## RuTiPb2O6 [#6]
HSE12 results
remark: doubtful: it includes the strain energy of another functional's geometry
mixing energy relative to PbRuO3 and PbTiO3 in the P21/m structure: 33.92 meV per atom